Q: What does DFT (PBEsol) give for TlK2InCl4 (P2/m) (remark: without LO-TO splitting)?
A: The highest optical phonon frequency at Γ is 151 1/cm.